{"compound": "monoclinic HfO2", "system": "Co substituting for Hf, charge +1, spin 1, about C1 symmetry, nucleus: Hf with 7 O at 2.03 to 2.37 Å, 4.1 Å from the atom with the most spin", "method": "HSE06", "remark": "hardly checked against measurements for such a metal; a lower, rearranged state exists; the ground state is unsure; the isotropic part lacks core polarization", "hafnium-177 hyperfine interaction tensor eigenvalue closest to zero [MHz]": -5.27, "principal component of A(¹⁷⁷Hf) with the second-largest magnitude [MHz]": -5.57, "largest-magnitude principal value of the ¹⁷⁷Hf hyperfine tensor [MHz]": -6.51}